Computed values

r2SCAN on HSE06 geometries run on GaP, point defect Sn_P, charge +1, spin 1, about C3v symmetry, nucleus: P with 4 Ga at 2.34 to 2.38 Å, 3.88 Å from the atom with the most spin, mean of 6 alike (remark: the ground state is unsure; the isotropic part lacks core polarization) finished: isotropic ³¹P hyperfine coupling a = 28.6 MHz, axial ³¹P hyperfine coupling b (A∥ = a + 2b) = 12.7 MHz